DFT results

cubic In2O3 (space group Ia-3) in which Te replaces 3.12% of the In atoms (9.5×10²⁰ cm⁻³), periodic array of neutral dopants, site beside 6 O, at the undoped r2SCAN lattice, second-lowest competing form, moved to the site beside 6 O, site symmetry 2 | DFT-r2SCAN (remark: not checked against measurements) | relative energy with respect to the preferred configuration with site symmetry 3 0.16 eV | avg. NN bond length at the Te atom 2.184 Å | smallest first-neighbour distance around tellurium 2.092 Å | longest first-neighbour distance around the tellurium atom 2.250 Å | deviation of the tellurium position from the ideal site 0.02 Å